r2SCAN predicts that a Ga atom (bonded to 4 O at 1.81 to 1.91 Å) (the higher in coupling of 2 such) in amorphous InGaO_x (In/Ga = 3/1) (sample 2, generated by quenching, no defect introduced) (remark: such values missed their lab check; a learned potential made the glass) has a gallium-71 quadrupolar coupling C_Q of 19.9 MHz and an electric field gradient asymmetry parameter of 0.41.
ωB97M-V//PBE0-D3(BJ) gives the gas-phase reaction BH2(vinyl) → BH2 + vinyl (remark: not checked against measurements) a ΔH_diss(298 K) of the bond of 497.0 kJ mol⁻¹, a Gibbs free energy change of the reaction at 298 K and 1 bar of 449 kJ mol⁻¹, a Gibbs free energy change of the reaction at 500 K and 1 bar of 415 kJ mol⁻¹ and a Gibbs free energy change of the reaction at 700 K and 1 bar of 381 kJ mol⁻¹.
HSE06 on r2SCAN geometries gives a Zn atom (neighbours O at 1.88, 1.89 and 1.95 Å; H at 1.82 Å; nearest metal Ga at 3.09 Å; 1.82 Å from the defect) at interstitial H (charge 0; as H on metal; nearest metals Zn at 1.7 Å, Zn at 1.8 Å, Ga at 3.1 Å, Zn at 3.4 Å and Ga at 3.6 Å) in low-density amorphous structure of InGaZnO4 at 5.53 grams per cubic centimetre (remark: a learned potential made the glass; the structure isn't a minimum in HSE06; this form is never the stable one in HSE06) a site-projected s spin magnetisation (PAW sphere) of -0.013 electrons, an on-site p spin magnetisation within the PAW radius of 0.003 electrons and a spin-up minus spin-down d occupation in the atom's PAW sphere of 0.042 electrons.
RPBE gives Rh [Fm-3m, cubic] ([111] tensile deformation with full transverse and shear relaxation) (remark: past the first instability in r2SCAN) a tensile stress (true) at 10% extension of 27.9 GPa, a tensile stress (true) at 12.5% extension of 31.0 GPa, a tensile stress (true) at 15% extension of 32.9 GPa, a tensile stress (true) at 17.5% extension of 34.0 GPa, a tensile stress (true) at 20% extension of 34.4 GPa and a tensile stress (true) at 22.5% extension of 34.3 GPa.